Computed values

LiAlSiS₄ in I4̄, pair: Al Si; PET-MAD, in a cluster expansion on structures that the potential relaxed and DFT didn't; disordering temperature by a learned potential's cluster expansion: 1449 K; temperature of full disorder by a learned potential's cluster expansion: 3793 K; share of antisites at 1000 K by a learned potential's cluster expansion: 2.9 %; ordering energy by a learned potential's cluster expansion: 32 meV per atom
Gd₃Pd₆Si₄ in Cmmm, pair: Pd Si; PET-OMATPES, in a cluster expansion on structures that the potential relaxed and DFT didn't; disordering temperature by a learned potential's cluster expansion: 3833 K; share of antisites at 1000 K by a learned potential's cluster expansion: 2.5 %; ordering energy by a learned potential's cluster expansion: 186 meV per atom
Lu₆VSb₂ in P6̄2m, pair: Sb V; PET-OMATPES, in a cluster expansion on structures that the potential relaxed and DFT didn't (remark: or higher); disordering temperature by a learned potential's cluster expansion: 4000 K; temperature of full disorder by a learned potential's cluster expansion: 4000 K